First-principles data

Formula, Symmetry, System, Functional, Remark, Formation energy per atom [eV atom⁻¹]
Ru₇RhNi₂, P3m1, -, HSE06, -, 0.13
Co₃Pd₂, R-3m, ferromagnetic order, HSE06, doubtful: it includes the strain energy of another functional's geometry, -0.07
Sr₃HgSb₂O₉, P-3m1, -, GGA-PBEsol, -, -1.95
Cd₂AsN₃, Cmc2₁, -, MACE-MPA-0 (machine-learned potential), -, 0.31
Nb2Re7, P-3m1, -, MACE-MPA-0 (machine-learned potential), -, 0.09
Y₂Al₃, Cmcm, -, HSE06, -, -0.54
La4Zn2Al, R-3m, -, AM05, doubtful: it includes the strain energy of another functional's geometry, -0.17
InGa₃P₂Sb₂, Cc, -, TM, doubtful: it includes the strain energy of another functional's geometry, -0.10